Simulation summary

tetragonal La2ScAlO6 [P4/mmm], under 6 GPa / GGA-PBEsol / change in volume: -2.972 %